Simulation summary

1. Sn2CN2O (#56), Cl_O center, site fraction 1/8: PBEsol substitution energy 3.1 eV
2. Sn2Cu2Mg2Sr (#166): PBEsol (remark: without LO-TO splitting) top optical phonon 252 cm⁻¹
3. Ca3Pt6PdB2 (C2/m), neutral B vacancy, 36-atom cell, from the pure elements: r2SCAN defect formation energy 1.1 eV
4. Hf3Te2 (#139), freestanding sheet, 3L: HISS density of states within about 0.2 eV of the Fermi level 0.275 states/eV per atom
5. V5Al (Cmmm): PBEsol volume 13 Å³ per atom
6. ordered Ba0.5Sr0.25Ca0.25 (#160), (11-20) face, t_film = 8.3 Å: r2SCAN work function 2.4 eV
7. Tl2ZrBr6 (R-3), Hf substituting for Zr, 1 in 4: HSE06 theoretical widest gap near the Fermi level 3.608 eV, theoretical gap between filled and empty levels 3.608 eV
8. Mg3Pt4Zn (C2/m), In substituting for Zn, 1 in 4: HSE06 (remark: doubtful) density of states within about 0.4 eV of the Fermi level 0.201 states/eV per atom
9. tetragonal AlPt3 (#127), Bi_Pt center (site 3 of 3), site fraction 1/24: HSE06 (remark: doubtful: a label or description may not fit the structure that was computed) substitution energy 1.0 eV
10. In5NAs4 (I-4), neutral H interstitial, 30-atom cell: HSE06 theoretical gap between filled and empty levels 0.000 eV
11. Ge3C (#166), (11-20) face, t_film = 9.1 Å: r2SCAN+D3(BJ)-ATM work function 4.6 eV
12. Ga5InSb6 (#1), Pb_In center, site fraction 1/4: PET-OMat-S (machine-learned potential) substitution energy 0.8 eV
13. Cd7S6Se (#160), neutral V_S center (site 4 of 6), 42-atom simulation cell, with respect to the elemental phases: LDA (remark: doubtful: it includes the strain energy of another functional's geometry) defect formation energy 3.6 eV
14. PdSrSb (#194): LDA density of states within about 0.4 eV of the Fermi level 0.691 states/eV per atom
15. ordered GaAs0.5Sb0.5 (#156), Ge_Ga center (next to 4 Sb), site fraction 1/16: PET-OMat-S (machine-learned potential) substitution energy 0.7 eV
16. Ga2Ag2SSe3 (#5): PBEsol hole mass (harmonic mean over directions) 0.168 m_e, median energy of the optical transitions 4.117 eV